Compound  Symmetry  System  Theory  Remark  Result
ZnO  -  N in an interstitial position (N<sub>i</sub>), charge 0, spin 1/2, about Cs symmetry, nucleus: O with 1 N at 1.36 Å and 2 Zn at 1.97 Å, 1.36 Å from the atom with the most spin  r²SCAN on HSE06 geometries  -  ¹⁷O quadrupole coupling constant 11.7 MHz; net spin within the atom's Voronoi cell 0.174 electrons
ordered Hf<sub>0.5</sub>Zr<sub>0.5</sub>O<sub>2</sub>  Pc  Al at the Hf position next to W at the Hf position (AlHf–WHf), polar orthorhombic phase, Hf and Zr in alternate (001) planes, charge -1, spin 1, about C1 symmetry, nucleus: O with 1 W at 1.98 Å and 2 Zr at 2.03 to 2.12 Å, 1.98 Å from the atom with the most spin  r²SCAN on HSE06 geometries  -  ¹⁷O quadrupole coupling constant -2.40 MHz; net spin within the atom's Voronoi cell 0.071 electrons
MgO  -  B at the Mg position next to Ti at the Mg position (BMg–TiMg), charge 0, spin 3/2, about C1 symmetry, nucleus: O with 1 B at 1.51 Å, 4 Mg at 2.03 to 2.43 Å and 1 Ti at 2.26 Å, 2.26 Å from the atom with the most spin  r²SCAN on HSE06 geometries  a state with opposed spins is lower; the ground state is unsure  ¹⁷O quadrupole coupling constant -4.13 MHz; net spin within the atom's Voronoi cell 0.097 electrons
monoclinic ZrO<sub>2</sub>  -  Pb at the Zr position (PbZr), charge -1, spin 1/2, about C1 symmetry, nucleus: O with 3 Zr at 2.10 to 2.22 Å and 1 Pb at 2.43 Å, 2.43 Å from the atom with the most spin  r²SCAN on HSE06 geometries  this charge is never the stable one  ¹⁷O quadrupole coupling constant -1.43 MHz; net spin within the atom's Voronoi cell 0.055 electrons
α-Al<sub>2</sub>O<sub>3</sub>  -  Cl at the O position next to Ge at the Al position (ClO–GeAl), charge +1, spin 1/2, about C1 symmetry, nucleus: O with 3 Al at 1.86 to 1.98 Å and 1 Ge at 1.95 Å, 1.95 Å from the atom with the most spin  HSE06  this charge is never the stable one; the sign means little, as η is near 1  ¹⁷O quadrupole coupling constant 2.61 MHz; asymmetry parameter of the electric-field-gradient (EFG) tensor 0.92
m-HfO<sub>2</sub>  -  C at the O position next to Mg at the Hf position (CO–MgHf), charge +1, spin 1/2, on the O site with 3 Hf at a mean 2.08 Å, about C1 symmetry, nucleus: O with 4 Hf at 2.12 to 2.27 Å and 1 O at 2.42 Å, 2.47 Å from the atom with the most spin  r²SCAN on HSE06 geometries  -  ¹⁷O quadrupole coupling constant -0.96 MHz; net spin within the atom's Voronoi cell 0.022 electrons
α-quartz SiO<sub>2</sub>  P3<sub>2</sub>21  Hg at the Si position (HgSi), charge -1, spin 1/2, about C2 symmetry, nucleus: O with 2 Si at 1.60 to 1.63 Å, 4.66 Å from the atom with the most spin, mean of 2 alike  r²SCAN on HSE06 geometries  -  ¹⁷O quadrupole coupling constant -5.01 MHz; net spin within the atom's Voronoi cell 0.013 electrons
HfSiO4  I41/amd  Sc on Hf's site, charge 0, spin 1/2, about C1 symmetry, nucleus: O with 1 Si at 1.63 Å, 1 Sc at 2.17 Å and 1 Hf at 2.20 Å, 2.62 Å from the atom with the most spin  DD-PBE0 on HSE06 geometries  a lower, rearranged state exists; the sign means little, as η is near 1  ¹⁷O quadrupole coupling constant 3.19 MHz
ZrSiO4  I41/amd  Al on Si's site next to N on O's site, charge +3, spin 1/2, about C1 symmetry, nucleus: O with 1 N at 1.16 Å and 2 Zr at 2.44 to 2.65 Å, 1.16 Å from the atom with the most spin  r²SCAN on HSE06 geometries  -  ¹⁷O quadrupole coupling constant 7.57 MHz; net spin within the atom's Voronoi cell 0.235 electrons
rutile GeO2  P42/mnm  Ni on Ge's site, charge -1, spin 1/2, about D2h symmetry, nucleus: O with 2 Ge at 1.81 Å and 1 Ni at 2.00 Å, 2.0 Å from the atom with the most spin, mean of 2 alike  r²SCAN on HSE06 geometries  -  ¹⁷O quadrupole coupling constant 7.57 MHz; net spin within the atom's Voronoi cell 0.071 electrons
hexagonal La<sub>2</sub>O<sub>3</sub>  P-3m1  F at the O position next to Ge at the La position (FO–GeLa), charge -1, spin 1/2, on the O site with 4 La at a mean 2.39 Å, about C1 symmetry, nucleus: O with 1 Ge at 1.93 Å and 3 La at 2.37 to 2.56 Å, 1.93 Å from the atom with the most spin  r²SCAN on HSE06 geometries  this charge is never the stable one  ¹⁷O quadrupole coupling constant -2.68 MHz; net spin within the atom's Voronoi cell 0.075 electrons
rutile SnO2  P42/mnm  Sc on Sn's site, charge +1, spin 1, about C2v symmetry, nucleus: O with 2 Sn at 2.18 Å and 1 Sc at 2.27 Å, with the most spin, mean of 2 alike  r²SCAN on HSE06 geometries  -  ¹⁷O quadrupole coupling constant -10.8 MHz; net spin within the atom's Voronoi cell 0.752 electrons